ZrO2/SiO2 on a (001)-oriented silicon substrate, Zr atom (bonded to 7 O at 1.96 to 2.41 Å; 0.3 Å into the amorphous SiO2 from the SiO2/ZrO2 interface nearest the channel's lower face) in a stack
functional: DFT-HSE06
remark: one small model of the interface
IAO atomic charge of zirconium in the electronic ground state: 1.66 e